Al2 Nb1 Ru4 Ti1 [R-3m]
functional: DFT-PBE
density of states within about 0.2 eV of the Fermi level: 0.563 states/eV per atom
shear modulus (Hill average): 102.5 GPa
Young's modulus (Hill average): 266.1 GPa
elastic constant C11: 355.7 GPa
elastic constant C12: 151.3 GPa
elastic constant C13: 150.9 GPa

C1 Hf2 N2 Ti1 [P3m1], (11-20) surface, 4.7-Å-thick slab
functional: DFT-PBEsol
density of states within about 0.2 eV of the Fermi level: 0.480 states/eV per atom

Co1 Si1 V1 [Pnma], (100) surface, 5.9-Å-thick slab
functional: DFT-PBEsol
remark: doubtful
density of states within about 0.2 eV of the Fermi level: 0.796 states/eV per atom

tetragonal rutile VO2, (100) surface, 9.2-Å-thick slab
functional: DFT-PBE
density of states within about 0.2 eV of the Fermi level: 0.409 states/eV per atom
spin polarisation near the Fermi level: 97.91 %
largest spin moment on one atom: 1.002 μB